First-principles data

1. AgNCO (space group R-3): r2SCAN+D3(BJ)-ATM formation energy 0.34 eV per atom
2. Al1 Y6 Zn5 (space group No. 65): optPBE-vdW (remark: doubtful: it includes the strain energy of another functional's geometry) formation energy -0.41 eV per atom